First-principles data

crystal & symmetry & method & average bond length from Pb to its 9 closest atoms [Å] & average bond length from Ba to its 9 closest atoms [Å] \\
\hline
Ba₃PbS₄O₁₂ & Pm & DFT (PBEsol) & 2.797 & 2.835 \\